Task: estimate the GGA-PBEsol result for intermetallic PtAu (space group No. 123).
Answer: density ρ 20.47 g cm⁻³, mean nearest-neighbour (NN) spacing 2.801 Å, average nearest-neighbor distance around Pt (CN = 12) 2.823 Å and average nearest-neighbor distance around Au (CN = 12) 2.823 Å

Q: What does PBE+D3(BJ) give for BiAsF10 (space group No. 83)?
A: The density ρ is 4.373 g cm⁻³, the mean nearest-neighbour (NN) spacing is 1.897 Å, the lattice parameter a is 6.580 Å, the length of lattice vector c is 4.156 Å, the average nearest-neighbor distance around Bi (CN = 6) is 2.023 Å and the average nearest-neighbor distance around As (CN = 6) is 1.843 Å.

Task: estimate the GGA-PBE result for Li2GeSeS2 (space group No. 9).
Answer: density ρ 2.890 g cm⁻³, mean nearest-neighbour (NN) spacing 2.311 Å, lattice parameter a 6.729 Å, lattice constant b 12.32 Å, length of lattice vector c 6.558 Å and lattice parameter β (conventional cell) 104.0 deg

Q: What does GGA-PBEsol give for Zn3Si2GeN6 (space group No. 12)?
A: The density ρ is 6.372 g cm⁻³, the mean nearest-neighbour (NN) spacing is 1.990 Å, the lattice parameter a is 4.968 Å, the lattice constant b is 8.607 Å, the length of lattice vector c is 5.251 Å and the lattice parameter β (conventional cell) is 108.3 deg.

Q: What does GGA-PBEsol give for Te3Se5 (space group Pm-3m)?
A: The density ρ is 6.415 g cm⁻³, the mean nearest-neighbour (NN) spacing is 2.930 Å, the lattice parameter a is 5.861 Å, the average nearest-neighbor distance around Te (CN = 6) is 2.930 Å and the average nearest-neighbor distance around Se (CN = 6) is 2.930 Å.

Q: What does GGA-PBE give for Cd6Hg2MgZnTe10 (space group Pm)?
A: The density ρ is 5.713 g cm⁻³, the mean nearest-neighbour (NN) spacing is 2.824 Å, the lattice parameter a is 8.052 Å, the lattice constant b is 4.653 Å, the length of lattice vector c is 19.13 Å and the lattice parameter β (conventional cell) is 98.07 deg.

Q: What does PBE+D3(BJ) give for the tungsten tin molybdenum sulfide W2SnMoS8 (space group No. 25)?
A: The density ρ is 6.231 g cm⁻³, the mean nearest-neighbour (NN) spacing is 2.428 Å, the average nearest-neighbor distance around Mo (CN = 6) is 2.405 Å and the average nearest-neighbor distance around Sn (CN = 6) is 2.551 Å.

Q: What does GGA-PBE give for PbSi3C3Sn (space group No. 6)?
A: The density ρ is 5.684 g cm⁻³, the mean nearest-neighbour (NN) spacing is 2.049 Å, the lattice parameter a is 5.294 Å, the lattice constant b is 3.243 Å, the length of lattice vector c is 15.19 Å and the lattice parameter β (conventional cell) is 90.88 deg.

Q: What does GGA-PBEsol give for In6SbAs5 (space group No. 157)?
A: The density ρ is 5.609 g cm⁻³, the mean nearest-neighbour (NN) spacing is 2.651 Å, the lattice parameter a is 7.529 Å, the length of lattice vector c is 7.147 Å, the average nearest-neighbor distance around Sb (CN = 4) is 2.799 Å and the average nearest-neighbor distance around As (CN = 4) is 2.644 Å.

Q: What does PBE+D3(BJ) give for NbW3S5Te3 (space group No. 8)?
A: The density ρ is 8.088 g cm⁻³, the mean nearest-neighbour (NN) spacing is 2.492 Å, the lattice parameter a is 26.64 Å, the lattice constant b is 3.262 Å, the length of lattice vector c is 5.692 Å and the lattice parameter β (conventional cell) is 99.58 deg.

Q: What does r2SCAN meta-GGA give for the barium niobium sulfide BaNbS3 (space group No. 194)?
A: The density ρ is 4.579 g cm⁻³, the mean nearest-neighbour (NN) spacing is 2.684 Å, the lattice parameter a is 6.918 Å, the length of lattice vector c is 5.711 Å and the average nearest-neighbor distance around Nb (CN = 6) is 2.490 Å.

Q: What does GGA-PBEsol give for intermetallic Li3Ca (space group No. 221)?
A: The density ρ is 0.950 g cm⁻³, the mean nearest-neighbour (NN) spacing is 3.351 Å, the lattice parameter a is 4.739 Å, the average nearest-neighbor distance around Ca (CN = 12) is 3.351 Å and the average nearest-neighbor distance around Li (CN = 12) is 3.351 Å.